Calculations on Ni3In2SbO8 (space group R-3m) (double counting: following, bands: r2scan, kelvin: 600, wavelength: 5000) with r2SCAN+DMFT at 600 K with no U on the anions, paramagnetic yield a first plasmon energy from dynamical mean-field theory, for the best-conducting or mean polarisation of 1.48 eV. Calculations on MgMo₂O₄ (space group Fd3̄m) (double counting: following, bands: r2scan, kelvin: 600, wavelength: 633) with r2SCAN+DMFT at 600 K with no U on the anions, paramagnetic (remark: as a metal, which may be false) yield a first plasmon energy from dynamical mean-field theory, for the best-conducting or mean polarisation of 2.09 eV.